Calculated properties

formula; symmetry; system; method; remark; result
galena (PbS); Fm-3m; Co on Pb's site, in the growth that favours it most, with chemical potentials relative to the elements of 0 eV for Co and -0.32 eV for Pb; r2SCAN+rVV10 with HSE06 band edges; not checked against measurements; "charge-state +1 formation energy (EF at the VB maximum) 1.45 eV; charge-state 0 formation energy (EF at the VB maximum) 1.10 eV; charge-state -1 formation energy (EF at the VB maximum) 1.85 eV; E_form (EF at midgap) 1.10 eV"
ordered Mg0.5Zn0.5Se; #115; As atom occupying a Se lattice site, ordered alloy, under the most favorable growth conditions for the defect, Δμ_As = -0.2 eV and Δμ_Se = -1.46 eV relative to the elemental phases; r2SCAN+rVV10 with HSE06 band edges; "an unsure finite-size correction; not checked against measurements"; charge-state +4 formation energy (EF at the VB maximum) 0.77 eV
bixbyite lanthana; -; As atom occupying a La lattice site, Wyckoff 8a site with 6 O neighbours, mean distance 2.45 Å, under the most favourable growth conditions, Δμ_As = -0.09 eV and Δμ_La = -5.16 eV relative to the elemental phases; r2SCAN with HSE06 band edges; not checked against measurements; "charge-state +2 formation energy (EF at the VB maximum) -2.23 eV; charge-state +1 formation energy (EF at the VB maximum) 0.35 eV; charge-state 0 formation energy (EF at the VB maximum) 1.62 eV; E_form (EF at midgap) 1.62 eV"
ordered AlSb0.125As0.875; #216; Cu interstitial defect, ordered alloy, at the chemical-potential limit that minimizes the defect formation energy, μ_Cu = -0.09 eV referenced to the element; r2SCAN with HSE06 band edges + a hydrogenic model with r2SCAN's band mass; "a lower state may be missing; not checked against measurements"; charge-state 0 formation energy (EF at the VB maximum) 2.12 eV
CdI2-type hafnium disulfide; -; Ti atom occupying a Hf lattice site, dopant-favourable growth limit, (Δμ_Ti, Δμ_Hf) = (-3.15, -4) eV with respect to the elements; r2SCAN+rVV10 with HSE06 band edges; "the defect may not keep this charge in a larger cell; not checked against measurements"; charge-state -2 formation energy (EF at the VB maximum) 3.91 eV
Al7BN8; #8; P atom occupying a N lattice site, ordered alloy, Wyckoff position 2a, neighbors: 1 B + 3 Al, mean distance 1.83 Å, optimal growth conditions for incorporation on this site, element-referenced chemical potentials P: 0 eV, N: -1.76 eV; r2SCAN with HSE06 band edges; "the host itself is unstable; the chemical potentials are unsure; not checked against measurements"; "charge-state +2 formation energy (EF at the VB maximum) -0.27 eV; charge-state +1 formation energy (EF at the VB maximum) 1.22 eV; charge-state 0 formation energy (EF at the VB maximum) 2.38 eV; E_form (EF at midgap) 2.38 eV"
B-niobium(V) oxide; #15; Ar interstitial defect, chemical potentials referenced to the elemental phases; HSE; "a lower state may be missing; the guest may have taken a host atom's site; not checked against measurements"; charge-state +3 formation energy (EF at the VB maximum) -0.75 eV
Si2CN4; Aea2; interstitial Ti, with chemical potentials relative to the elements of -3.99 eV for Ti; r2SCAN with HSE06 band edges; "a lower state may be missing; the host itself is unstable; the chemical potentials are unsure; an unsure finite-size correction; not checked against measurements"; "charge-state +4 formation energy (EF at the VB maximum) -0.21 eV; charge-state +3 formation energy (EF at the VB maximum) -0.67 eV; charge-state +2 formation energy (EF at the VB maximum) -0.06 eV; charge-state -3 formation energy (EF at the VB maximum) 18.18 eV; charge-state -4 formation energy (EF at the VB maximum) 24.34 eV"